{"compound": "H-passivated Ge(100)-2×1 surface (one H per dimer atom) relative to amorphous SiO₂ with 4.1 OH groups per nm²", "system": "initial uptake of SnCl4 with no inhibitor, under 10 Pa of precursor", "method": "transition-state theory on rev-vdW-DF2//r2SCAN+rVV10 (no better than guessing on published processes)", "remark": "this method missed its lab check on sticking probabilities; first steps on ideal surfaces, not a film's selectivity; one patch of a glass that a learned potential made; the slab has a lower form; this approach missed its lab check on selectivity; uptake on H-terminated Ge is rough; uptake on SiO2 may be too low", "log10 uptake selectivity (rate on H-terminated Ge over rate on SiO₂) at 550 °C": -1.8}